DFT results

Within r2SCAN meta-GGA, a two-dimensional (2D) nanosheet of BiTeI (+0.75% equibiaxial in-plane strain) (remark: doubtful) is found to have an electron affinity of 4.13 eV. Within DFT (PBEsol), a sheet of Sc2PCl2I is found to have an electron affinity of 3.77 eV. Within DFT-LDA, a two-dimensional (2D) nanosheet of CrAlBr6 is found to have an electron affinity of 5.00 eV. A two-dimensional (2D) nanosheet of ScSb3Se2Te4 was studied in DFT (PBE) (remark: doubtful), where its electron affinity equals 4.03 eV. A two-dimensional (2D) nanosheet of WSSe was studied in SCAN (remark: doubtful), where its electron affinity equals 4.17 eV. Within HSE06 hybrid DFT, a two-dimensional (2D) nanosheet of Hf2TiS5Se is found to have an electron affinity of 5.20 eV. A two-dimensional (2D) nanosheet of BiInS3 was studied in DFT-LDA, where its electron affinity equals 5.09 eV. Within DFT-LDA, a two-dimensional (2D) nanosheet of MoWTe4 is found to have an electron affinity of 3.82 eV. Within HSE06 hybrid DFT, a sheet of Sb4S3SeTe2 (+4% uniaxial strain along a shortest lattice vector) (remark: doubtful) is found to have an electron affinity of 4.70 eV. Within DFT (PBEsol), a two-dimensional (2D) nanosheet of MgZnBr4 is found to have an electron affinity of 3.58 eV. Within r2SCAN meta-GGA, a two-dimensional (2D) nanosheet of Mo3S4Se2 (-0.5% equibiaxial in-plane strain) (remark: doubtful) is found to have an electron affinity of 4.48 eV. A two-dimensional (2D) nanosheet of TiSSe (+1.2% equibiaxial in-plane strain) was studied in BLYP (remark: doubtful), where its electron affinity equals 5.04 eV. Within DFT (PBEsol), a two-dimensional (2D) nanosheet of SnSSe (+1% equibiaxial in-plane strain) (remark: doubtful) is found to have an electron affinity of 5.44 eV. A two-dimensional (2D) nanosheet of PtSSe was studied in DFT (PBEsol) (remark: doubtful), where its electron affinity equals 4.79 eV. A two-dimensional (2D) nanosheet of InGe2SbS5 (+1.2% equibiaxial in-plane strain) was studied in HSE06@PBE (remark: doubtful), where its electron affinity equals 4.62 eV. Within DFT-LDA, a sheet of PtS2 is found to have an electron affinity of 4.76 eV.